Simulation summary

gas-phase reaction RuCpCl(CO)2 → RuCp(CO)2 + Cl by ωB97M(2)//PBE0-D3(BJ) (remark: not checked against measurements) => BDE_298 335.0 kJ/mol
elementary step Al(CH3CH(CH2)CH3)F* → CH3CH(CH2)CH3* + AlF* on Al3Ti(110) (Al termination) by RPBE//rev-vdW-DF2 (remark: this method puts whole depositions too far uphill) => ΔE of reaction with adsorbates at infinite separation 0.53 eV
tetragonal BaTiO3 in P4mm, Ta on Ba's site, in the growth that favours it most, with chemical potentials relative to the elements of -0.71 eV for Ta and -2.29 eV for Ba by r2SCAN with HSE06 band edges + a polaron self-interaction correction (remark: the perfect host is probably unstable at 0 K; not checked against measurements) => E_f(q = +2, EF = E_VBM) -3.38 eV
CoAl in Pm-3m, freestanding [100]-oriented nanowire, 1.27 nm in diameter,, longitudinal transport at 300 K, one 32-atom Al16Co16 unit per period by r2SCAN on rescaled PBEsol geometries (remark: not checked against measurements; another spin state competes) => ballistic conductance 10.2 G₀, ballistic conductance per unit cross-sectional area 0.619 ×10¹⁵ S/m², area-normalized ballistic conductance relative to bulk 1.49, electrical conductivity normalized to the bulk value for the same constant relaxation time 1.36, relative contribution of the majority spin channel to the total ballistic conductance 62 %
the reaction CH2CCH* → CH2* + CHC* on Si-terminated MnP-type RhSi(011) (axes b < a < c) by optB88-vdW//rev-vdW-DF2 (remark: the same calculation in rev-vdW-DF2 missed its lab check) => intrinsic activation energy of the surface step, from the adsorbed reactant 1.51 eV
clean W(110), tricarbonyl(cycloheptatriene)molybdenum adsorbed on a full inhibitor layer of bis(dimethylamino)dimethylsilane (bound by SiMe2(NMe2)2 → SiC4H12N* + C2H6N*; 1.3 per nm²), 1.48 nm² of surface per supercell by r2SCAN+rVV10 (remark: not checked against measurements; it binds more strongly between the inhibitors) => energy of molecular adsorption, with negative values meaning bound -0.62 eV
atomic H overlayer on the Co-Si co-terminated (100) face of CoSi, slab area 1.17 × 10⁻¹⁴ cm² per cell by optB88-vdW//rev-vdW-DF2 (remark: not checked against measurements) => adsorbate formation energy averaged over the layer, 20.5 nm⁻², with the chemical potential set by H2(g) -0.09 eV
germanium-doped wurtzite Al0.75Sc0.25N (6.25% of the cation sites) with 2.08% compensating cation vacancies, 0 GPa, Al32Sc12Ge3N48 quasirandom supercell, single configuration by r2SCAN+rVV10 => mean Z* of N normal to the c axis -2.69 e, mean c-axis Born effective charge of N -2.85 e
N_Si defect in the topmost plane of the Si-terminated (021) surface of ZrSi2, axes c < a < b, N relaxes off the site by BEEF-vdW on rescaled rev-vdW-DF2 geometries (remark: the same calculation in rev-vdW-DF2 missed its lab check on pure metals) => energy change on replacing one silicon atom with nitrogen drawn from gaseous NH3 less 3/2 H2, the removed atom going to solid silicon 0.35 eV, E_segr from a like site at 5.6 Å depth to this site (negative if exothermic) -2.08 eV
C2H4 adsorbed on bare anatase TiO2(101), coverage 0.86 per nm², intact by HSE06-D3//r2SCAN+rVV10 => adsorbate binding energy Eb (more negative = stronger binding) -0.63 eV
gaseous IrCp(chd), name: (1,3-cyclohexadiene)(cyclopentadienyl)iridium by B2GP-PLYP-D3(BJ)//ωB97X-D3(BJ) (remark: not checked against measurements) => IP_vert 7.28 eV, adiabatic ionisation energy 6.79 eV
m-HfO2, sodium interstitial defect (Na_{i}) by DD-RSH-CAM (remark: a lower state may be missing; the carriers may be the host's own; a further charge may be stable; this method missed its lab check) => most positive stable charge state 1 e, q_min (lowest stable charge state) 0.00 e